Computed values

According to DFT (r2SCAN), Ti2CrMn2Fe [C2/m] (remark: doubtful) has a mean distance from the Ti site to its 16 nearest neighbours of 2.881 Å.
According to DFT (r2SCAN), TiNiSi [C2/m] has a mean distance from the Ti site to its 16 nearest neighbours of 2.882 Å.